With r²SCAN on r²SCAN+rVV10 geometries, we obtain for a C atom (in C8H8O2Ru; bonded to H, 2 C and Ru; one of 4 alike) of reacted tricarbonyl(1,3-cyclohexadiene)ruthenium (split into C8H8O2Ru (on Ru) and CO (on Ru)) on pristine Ru(0001) (at a coverage of 0.99/nm²) (remark: other products may be lower; a charge-transfer final state, so the main line may lie higher) a Bader charge on core-ionised C, counting the hole's positive charge of -1.15 e and a number of electrons gained by the adsorbate on core-hole formation from Bader analysis, which overestimates the charge transfer of 0.87.